Compound; Case; Functional; Remark; Result
a free-standing (010) film of 6 cation layers cut from monoclinic (P21/c) Hf0.5Zr0.5O2; Hf and Zr in alternate planes, at +3% biaxial strain, bare; HSE06 on r2SCAN+rVV10 geometries; "this method missed its lab check; the k-mesh can miss a band edge"; ionization energy from the bulk VBM averaged over both surfaces 8.89 eV
vacuum-separated ZrO2 (001) slab containing 6 cation planes and constructed from the non-centrosymmetric orthorhombic structure (space group Pca2_1); polar axis c, 1×2 cell, with 2 × (OH⁻ added on the positive face and H⁺ added on the negative face), doped with 1 N for O and 1 F for O per 53 Å² cell, dopants in the outermost cation layer at the polarization's negative face; one-shot HSE06 on r2SCAN+rVV10 orbitals and geometries; "not checked against measurements; sensitive to the arrangement of H; the k-mesh can miss a band edge"; "ionization potential of the positively poled surface 7.56 eV; VBM depth below the vacuum level of the negative polar face 7.39 eV; electron affinity of the positive polar surface 2.37 eV; electron affinity of the negative polar surface 2.20 eV; calculated electronic band gap (counting any surface states) 5.19 eV"
a free-standing (010) film of 6 cation layers cut from polar orthorhombic (Pca21) HfO2; polar axis c, 2×1 cell, bare, doped with 2 N for O and 1 O vacancy per 53 Å² cell, dopants in the second cation layer at the face with the higher vacuum level before doping; one-shot HSE06 on r2SCAN+rVV10 orbitals and geometries; "not checked against measurements; the k-mesh can miss a band edge"; "ionization potential, face with the higher vacuum level before doping 8.49 eV; ionisation energy at the face with the lower vacuum level before doping 8.81 eV; EA on the side with the higher vacuum level before dopant incorporation 3.44 eV; EA at the face with the lower vacuum level prior to doping 3.76 eV; calculated electronic band gap (counting any surface states) 5.05 eV"
free-standing (101) slab of tetragonal (P42/nmc) ZrO2 with 6 cation layers; indexed on a 3.6 × 3.6 × 5.2 Å cell, with 2 H2O taken up on each face, doped with 1 Ge for Zr per 45 Å² cell, dopants in the outermost cation layer; r2SCAN+rVV10; "not checked against measurements; sensitive to the arrangement of H; the k-mesh can miss a band edge"; "ionisation energy I for the face near the dopant sites 7.15 eV; ionization energy at the surface far from the dopants 6.81 eV; surface electron affinity on the side of the slab closer to the dopants 2.60 eV; electron affinity of the far surface 2.25 eV; calculated electronic band gap (counting any surface states) 4.55 eV"
a free-standing (110) film of 8 cation layers cut from cubic (fluorite, Fm-3m) CeO2; with 1 × (3 O replaced by 2 N) on each face per 42 Å² cell; HSE06 on r2SCAN+rVV10 geometries; "not checked against measurements; the k-mesh can miss a band edge"; "IP (average of both sides) 4.77 eV; electron affinity χ (two-surface average) 1.89 eV; calculated electronic band gap (counting any surface states) 2.88 eV"
a free-standing (100) film of 6 cation layers cut from polar orthorhombic (Pca21) Hf0.5Zr0.5O2; polar axis c, Hf and Zr in alternate planes, 1×2 cell, bare, doped with 1 Ta for Hf and 1 N for O per 51 Å² cell, dopants in the second cation layer at the face with the lower vacuum level before doping; r2SCAN+rVV10; "not checked against measurements; the doped film is only metastable; the k-mesh can miss a band edge"; "ionization potential, face with the higher vacuum level before doping 7.58 eV; ionisation energy at the face with the lower vacuum level before doping 7.32 eV; EA on the side with the higher vacuum level before dopant incorporation 3.81 eV; EA at the face with the lower vacuum level prior to doping 3.54 eV; calculated electronic band gap (counting any surface states) 3.78 eV"
vacuum-separated HfO2 (100) slab containing 6 cation planes and constructed from the non-centrosymmetric orthorhombic structure (space group Pca2_1); polar axis c, 1×2 cell, bare, doped with 1 Ta for Hf and 1 N for O per 51 Å² cell, dopants in the middle layers; one-shot HSE06 on r2SCAN+rVV10 orbitals and geometries; "not checked against measurements; the doped film is only metastable; the k-mesh can miss a band edge"; "ionization energy of the surface with the higher vacuum level 8.40 eV; surface ionization potential on the side where the vacuum level lies lower 8.36 eV; electron affinity of the surface with the higher vacuum level 3.24 eV; EA (lower-vacuum-level face) 3.21 eV; calculated electronic band gap (counting any surface states) 5.16 eV"
a free-standing (110) film of 2 cation layers cut from α-PbO2-type (Pbcn) GeO2; indexed on a 4.3 × 5.3 × 4.8 Å cell, bare; one-shot HSE06 on r2SCAN+rVV10 orbitals and geometries; "not checked against measurements; the k-mesh can miss a band edge"; "IP (average of both sides) 8.98 eV; electron affinity χ (two-surface average) 5.06 eV; calculated electronic band gap (counting any surface states) 3.91 eV"